Calculated properties

With DFT-r2SCAN, we obtain for GaPF₆ (R-3, no. 148) a mass density of 3.37 g/cm3, an E_compound − E_competing phases of 151 meV/atom and a cohesive energy Ec of 3.96 eV atom⁻¹.
Calculations on Ta₂CAs₂ (R-3m, no. 166) with rev-vdW-DF2 yield a mass density of 10.89 g/cm3, an E_compound − E_competing phases of 190 meV/atom and a density of states at the Fermi energy of 0.14 per eV per atom.
With DFT-r2SCAN, we obtain for LaSb3Te7Se2 (C2221) a mass density of 5.51 g/cm3, an E_compound − E_competing phases of 114 meV/atom and a cohesive energy Ec of 2.93 eV atom⁻¹.
With DFT-r2SCAN, we obtain for Pt₄NiS₅ (P4₂/mmc, no. 131) a mass density of 9.18 g/cm3, an E_compound − E_competing phases of 21 meV/atom and a cohesive energy Ec of 4.73 eV atom⁻¹.
Calculations on Ag₃SF₂ (Immm, no. 71) with DFT-r2SCAN yield a mass density of 6.84 g/cm3, an E_compound − E_competing phases of -13 meV/atom and a density of states at the Fermi energy of 0.30 per eV per atom.
With r2SCAN+rVV10, we obtain for Al₃InAg₄K₈As₈ (P222, no. 16) a mass density of 4.23 g/cm3 and a cohesive energy Ec of 2.98 eV atom⁻¹.
With DFT-r2SCAN, we obtain for ordered Hf₀.₇₅Zr₀.₂₅N (Pm-3m, no. 221) a mass density of 12.11 g/cm3, an E_compound − E_competing phases of 51 meV/atom, a cohesive energy Ec of 7.38 eV atom⁻¹ and a density of states at the Fermi energy of 0.31 per eV per atom.
With DFT-r2SCAN, we obtain for ZrBiSrCs₃Te₃ (P2₁, no. 4) a mass density of 4.45 g/cm3, an E_compound − E_competing phases of 102 meV/atom and a cohesive energy Ec of 3.24 eV atom⁻¹.
With r2SCAN+rVV10, we obtain for Pr₇Ba₂P₆ (R-3m, no. 166) a mass density of 5.04 g/cm3, an E_compound − E_competing phases of 25 meV/atom and a density of states at the Fermi energy of 0.43 per eV per atom.
Calculations on Sr(NH3)2Te (C2/c) with r2SCAN+rVV10 yield a mass density of 3.07 g/cm3, an E_compound − E_competing phases of 27 meV/atom and a cohesive energy Ec of 3.48 eV atom⁻¹.
Calculations on NiHf3S6 (R-3) with DFT-r2SCAN yield a mass density of 6.81 g/cm3, an E_compound − E_competing phases of 81 meV/atom and a density of states at the Fermi energy of 0.21 per eV per atom.
Calculations on BaOs2B2 (I4/mmm) with DFT-r2SCAN yield a mass density of 9.73 g/cm3, an E_compound − E_competing phases of -16 meV/atom, a cohesive energy Ec of 6.40 eV atom⁻¹ and a density of states at the Fermi energy of 0.72 per eV per atom.
Calculations on CrVO4-type VPO₄ with DFT-r2SCAN yield a mass density of 3.77 g/cm3, an E_compound − E_competing phases of -38 meV/atom and a cohesive energy Ec of 5.79 eV atom⁻¹.
With r2SCAN+rVV10, we obtain for Sc₂AgLiS₄ (Imma, no. 74) a mass density of 3.73 g/cm3, an E_compound − E_competing phases of 22 meV/atom and a cohesive energy Ec of 4.91 eV atom⁻¹.
With r2SCAN+rVV10, we obtain for VO₂Cl (Pnma, no. 62) a mass density of 2.97 g/cm3, an E_compound − E_competing phases of 1 meV/atom and a cohesive energy Ec of 5.15 eV atom⁻¹. In experiments on VO2Cl (phase not stated), the density is 2.29 g/cm³ (293 K, pycnometry).
Calculations on Ge4Se (Immm) with DFT-r2SCAN yield a mass density of 4.89 g/cm3, an E_compound − E_competing phases of 26 meV/atom, a cohesive energy Ec of 3.68 eV atom⁻¹ and a density of states at the Fermi energy of 0.01 per eV per atom.